Simulation summary

Calculations on PtKF3 (space group Pm-3m) with rSCAN yield an electronic DOS in a window of about ±0.2 eV centered on the Fermi energy of 0.260 states/eV per atom.
With PBEsol+SOC, we obtain for Al2CoPd6 (space group Fmmm) a net magnetic moment μ of 0.25 μB/atom.
With r2SCAN+rVV10, we obtain for In4Co2Y3 (space group P-6) an electronic DOS in a window of about ±0.2 eV centered on the Fermi energy of 0.764 states/eV per atom.
With RPA@r2SCAN, we obtain for TaGe (space group P6_3/mmc) a formation energy of -0.15 eV atom⁻¹.
Calculations on Au2KPSe4 (space group I222) with rSCAN yield a hole conductivity effective mass (directional harmonic mean) of 0.559 m0.
Calculations on Pt2SnSTe4Se (space group Cm) (shear strain of +1.5% between the [001] and [010] directions) with LDA yield a calculated band gap Eg of 0.00 eV.
With r2SCAN, we obtain for CrTiSb (space group Pnma) (remark: doubtful) a mean atomic volume of 18.3 Å3/atom.
Calculations on GaAlN2 (space group P3m1) ([11-20] axis strained by +2.4%, remaining dimensions unchanged) with r2SCAN yield a hole conductivity effective mass (directional harmonic mean) of 0.636 m0, an E_strained − E_unstrained of 7.420 meV per atom and an axial stress under uniaxial loading (tensile positive) of 9.159 GPa.
With PBEsol, we obtain for Cs2BaSrTe2F2 (space group P4mm) (at 3 GPa) a calculated minimum direct energy gap of 1.137 eV.
Calculations on In3Al4AsBi6 (space group R3m) with PBEsol yield a mean atomic volume of 33.1 Å3/atom.
With r2SCAN, we obtain for CoCs2SeSF (space group Cm) a formation energy of -1.35 eV atom⁻¹.
Calculations on Al2Ga4InAs7 (space group R3m) with LDA (remark: doubtful: it includes the strain energy of another functional's geometry) yield a formation energy of -0.35 eV atom⁻¹.